DFT results

Within PBEsol on HSE06 geometries, Ir on Ga's site in wurtzite GaN [P63mc] (charge 0, spin 1, about Cs symmetry, nucleus: Ga with 4 N at 1.94 to 1.96 Å, 3.22 Å from the atom with the most spin, mean of 2 alike) (remark: the isotropic part lacks core polarization) is found to have an isotropic hyperfine parameter a(⁶⁹Ga) of 36.8 MHz and an axial hyperfine coupling constant b of ⁶⁹Ga (with A∥ = a + 2b) of 1.97 MHz.